Simulation summary

crystal & symmetry & system & theory & result \\
\hline
Hf$_3$Nb$_3$C$_4$ & P3m1 & - & rSCAN & near-Fermi-level density of states (DOS, window half-width ≈ 0.2 eV) 0.594 states/eV per atom \\
Fe$_3$Co$_2$Ni & Cmmm & +3% uniaxial strain along [100], other dimensions held & DFT-PBEsol & near-Fermi-level density of states (DOS, window half-width ≈ 0.2 eV) 0.970 states/eV per atom; near-E$_F$ spin polarization -72.27 %; maximum spin magnetic moment on a single atom 2.706 μ_B; uniaxial normal stress (compression negative) 8.569 GPa \\